DFT results

DFT (r2SCAN) gives vacancy-mediated Ca diffusion in rhodium monosilicide [Pnma] (substitutional on the Si site, paired with a Si vacancy, b < a < c setting) (remark: not checked against measurements; the host rearranges differently round the pair and the lone vacancy) a solute–vacancy binding energy (positive = attractive) of 1.25 eV.

PBEsol on r2SCAN geometries predicts that Cr migration by the vacancy mechanism in V2N [P-31m] (on V's site, paired with a vacancy of V) (remark: not checked against measurements) has a solute–vacancy binding energy (positive = attractive) of 0.15 eV.

RPBE on r2SCAN geometries predicts that vacancy-mediated Hf diffusion in pentatitanium trisilicide [P6_3/mcm] (substituting for Ti, as a complex with a vacant Ti site) (remark: not checked against measurements; a structure wasn't relaxed in its final electronic state) has a solute–vacancy binding energy (positive = attractive) of 0.02 eV.

RPBE on r2SCAN geometries predicts that vacancy-mediated Cd diffusion in ruthenium monosilicide [Pm-3m] (substituting for Ru, as a complex with a vacant Ru site) (remark: not checked against measurements; may not be converged with the cell's size) has a solute–vacancy binding energy (positive = attractive) of 0.29 eV.

DFT (r2SCAN) gives vacancy-mediated Nb diffusion in RuTi [Pm-3m] (substituting for Ru, as a complex with a vacant Ru site) (remark: not checked against measurements; a structure wasn't relaxed in its final electronic state) a solute–vacancy binding energy (positive = attractive) of -0.10 eV.

PBEsol on r2SCAN geometries predicts that vacancy-mediated Y diffusion in ruthenium monoaluminide [Pm-3m] (substituting for Al, as a complex with a vacant Al site) (remark: not checked against measurements; a structure wasn't relaxed in its final electronic state; the vacancy wasn't relaxed in its final electronic state; in the lowest pair an atom of Ru has filled the Al vacancy and left its own site empty) has a solute–vacancy binding energy (positive = attractive) of 0.57 eV.

DFT (r2SCAN) predicts that Cd migration by the vacancy mechanism in TaSi2 [P6222] (on Si's site, paired with a vacancy of Si) (remark: not checked against measurements) has a solute–vacancy binding energy (positive = attractive) of 0.17 eV.

optB86b-vdW on r2SCAN geometries predicts that vacancy-mediated Zn diffusion in niobium mononitride [P-6m2] (substituting for N, as a complex with a vacant N site) (remark: not checked against measurements) has a solute–vacancy binding energy (positive = attractive) of 0.58 eV.